First-principles data

At the optB88-vdW//rev-vdW-DF2 level, *CH$_2$CHCH → *CHCHCH + *H on t-WSi$_2$(112) (tetragonal phase, Si-terminated) (remark: not checked against measurements) shows a reaction energy with each species adsorbed separately of 0.13 eV.
At the optB88-vdW//rev-vdW-DF2 level, the reaction CH2CCHC(CH2)O* → CH2CCHCCH2* + O* on Mo(111) (remark: not checked against measurements) shows a reaction energy with each species adsorbed separately of -0.50 eV.